Computed values

r²SCAN molecular dynamics predicts that the recoil ejection of O from the surface of bare anatase TiO2(101) (kick along the outward normal to the O atom, which has 2 O-Ti bonds to the surface and is outermost, 1.16 nm² cell at 0 K, one trajectory after a recoil of 9.947 eV) has an outward z-displacement of O at time 70.17 fs of 3.56 Å.

r²SCAN molecular dynamics gives the recoil ejection of O from the surface of initially bare cubic TaN(100), then modified (N replaced by O: 1.3 per nm²) (kick along the outward normal to the O atom, which has 1 O-Ta bond to the surface and is outermost, 0.77 nm² cell at 0 K, one trajectory after a recoil of 9.049 eV) an outward z-displacement of O at time 5.51 fs of 0.53 Å, an outward z-displacement of O at time 12.94 fs of 1.05 Å, an outward z-displacement of O at time 23.48 fs of 1.58 Å, an outward z-displacement of O at time 35.14 fs of 2.02 Å and an outward z-displacement of O at time 51.83 fs of 2.52 Å.